crystal & symmetry & system & functional & remark & calculated E$_{gap}$ [eV] & measured \\
\hline
rhombohedral Br1 Mg2 N1 & R3m & - & RS-DDH & - & 3.2 & - \\
PtPdNi2Si2 & P4mm & -0.8% uniaxial strain along [001] & DFT-LDA & - & 0.0 & - \\
tetragonal Ag1 Sc4 Zr1 & P4/mmm & - & rMS-RPBEl & - & 0.0 & - \\
Hg5S4Se & Cm & - & N12-SX & - & 0.2 & - \\
tetragonal Au1 Pd2 V1 & P4/mmm & +1.5% uniaxial strain parallel to [100] & HISS+SOC & - & 0.0 & - \\
monoclinic In1 Se3 Y1 & Cm & - & HSE06+D3(BJ) & - & 1.6 & - \\
LiNbO2 & P63/mmc & +1% uniaxial strain along [11-20] & HSE06 hybrid DFT & - & 2.3 & - \\
rhombohedral As5 B2 Ga2 In1 & R3m & - & BEEF-vdW & - & 0.0 & - \\
tetragonal Mo2 Nb1 Ru1 & P4/mmm & - & HSE06 hybrid DFT & - & 0.0 & - \\
hexagonal WSi2 & P6222 & +0.5% uniaxial strain along [1-100] & r²SCAN+rVV10+SOC & doubtful: the gap is so narrow that the bands may be crossed or inverted & 0.1 & WSi2 (hexagonal, P6222): band gap = 0.4 eV (film, resistivity vs temperature) \\
trigonal Hg2 Rh3 Sb1 & P$\bar{3}$m1 & - & r²SCAN-L & - & 0.0 & - \\
rhombohedral Au3 Bi2 K1 Rb2 & R$\bar{3}$m & P = 2 GPa & HSE06 hybrid DFT & - & 1.3 & - \\
orthorhombic Ag1 Au1 Cs4 Cu2 & Pmm2 & - & HSE06 hybrid DFT & doubtful: it relaxed to a cell whose proportions differ from the given one's by over 8% & 0.0 & - \\
rhombohedral Ge1 Si3 Sn6 & R3m & +1% axial strain along [11$\bar{2}$0] at fixed cross-section & optB86b-vdW & - & 0.0 & - \\
Fr2Rb3KH6 & Cm & - & HSE06 hybrid DFT & - & 3.3 & - \\
tetragonal Cd1 S3 Zn2 & I$\bar{4}$m2 & (001)-plane biaxial strain: +1.5% & DFT (PBEsol) & - & 1.6 & - \\
cubic Ag1 S2 & Pa$\bar{3}$ & - & r2SCAN meta-GGA & - & 0.0 & - \\
monoclinic Sc2 Se1 Te2 & Cc & under +4.5% shear between [010] and [001] & evGW0@r²SCAN & - & 1.7 & - \\
tetragonal K1 Rb3 Te2 & P$\bar{4}$m2 & - & HSE06 hybrid DFT & - & 2.7 & - \\
tetragonal SnSe$_{2}$ (stannic selenide) & I4/mcm & - & HSE06 hybrid DFT & - & 0.0 & SnSe2 (CdI2 type, P-3m1): band gap = 0.97 eV (single crystal, 300 K, indirect, forbidden transitions, optical absorption edge) \\
orthorhombic PbS$_{2}$ (lead disulfide) & Pnnm & - & DFT (PBEsol) & - & 0.5 & - \\
hexagonal Al1 Cu1 Zr1 & P$\bar{6}$m2 & - & HSE06 hybrid DFT & - & 0.0 & - \\
Co2NiIn3 & C2/m & - & HISS+SOC & - & 0.0 & - \\
monoclinic As2 Na1 O7 Y1 & C2 & -1% uniaxial strain parallel to [100] & DSH & - & 8.2 & - \\